r2SCAN+rVV10 run on CsPdNpSe₃ [Cmcm] finished: magnetisation = 0.16 T, spin polarisation at Fermi level = 37 %
r2SCAN+U run on K₂NaPuBr₆ [P2₁/c] finished: sizes of spin moments (with spin-orbit coupling, Pu) = 4.64 μB, net spin moment (with spin-orbit coupling) = 4.85 μB per formula unit
r²SCAN run on Sr₂ScPd₃As₄ [P4̄m2] finished: volume = 20.9 Å³ per atom
r2SCAN+rVV10 run on C₁₆H₁₃NO₆W [P1̄] finished: energy of formation = -0.22 eV per atom
r²SCAN run on MgSbF₅ [P2₁/c] finished: quadrupole coupling size (Sb) = 308 MHz, highest NQR line (Sb) = 92.4 MHz
r²SCAN run on TiV₄ [P4₂/mnm] finished: net moment = 0.00 μB per atom
r²SCAN run on La₄YIn₅ [P4/mmm] finished: unscreened plasma energy of free electrons = 2.93 eV, least unscreened plasma energy over polarisations = 2.29 eV, lowest plasmon = 10.27 eV, plasmonic quality −ε1/ε2 at 633 nm = 0.22, sunlight absorbed by an opaque piece = 39 %, daylight through a 10 nm film = 21 %
r²SCAN run on Y₂Ir₃Sn₅ [Cmc2₁] finished: electrons per atom (filled shells, Y 4d) = 2.2, band centre from the Fermi level (filled shells, Y 4d) = -2.60 eV, electrons per atom (filled shells, Ir 5d) = 8.2, band centre from the Fermi level (filled shells, Ir 5d) = -2.65 eV, electrons per atom (filled shells, Sn 5s) = 1.4, band centre from the Fermi level (filled shells, Sn 5s) = -7.82 eV